Computed values

When a Ga atom (bonded to 4 O; 3.65 Å from the defect) at interstitial H (charge -1; as a hydroxyl; nearest metals Zn at 2.5 Å, Ga at 2.5 Å, Zn at 2.5 Å, Ga at 2.7 Å and Zn at 3.0 Å) in amorphous multicomponent oxide with In, Ga and Zn cations in a mole ratio of 1:3:6 is calculated with DFT (r2SCAN) (remark: such values missed their lab check; a learned potential made the glass; metals trap two of the electrons, and in HSE06 such forms are almost never as stable as charge +1; includes a lasting rearrangement of the glass), the quadrupole coupling C_Q of ⁷¹Ga is -10.9 MHz and the field-gradient asymmetry η is 0.13.
We ran DD-RSH-CAM on iridium at the scandium position (Ir(Sc)) in ordered Sc0.125Al0.875N [Cm] (atomically ordered alloy) (remark: a charge may not be stable) and found that its lowest stable charge is -4 e.